* orthorhombic Sr<sub>2</sub>InBi<sub>2</sub> in Cmc2<sub>1</sub>: r2SCAN+rVV10 bulk modulus 29 GPa
* Sb2AsSe2 in C2/m: r2SCAN+rVV10 elastic constant (C44) 42.8 GPa, elastic constant (C55) 7.4 GPa, elastic constant (C66) 16.8 GPa, elastic constant (C15) 0.8 GPa, elastic constant (C25) 2.1 GPa, elastic constant (C35) 1.5 GPa
* rhombohedral Ba<sub>2</sub>MgNiIn<sub>6</sub> in R-3m: r2SCAN meta-GGA colour CIELAB (L*) 83, colour CIELAB (a*) 4, colour CIELAB (b*) 2, colour CIELAB (C*) 4
* C3H8NO5P in P21/c: r2SCAN+rVV10 formation energy -0.89 eV per atom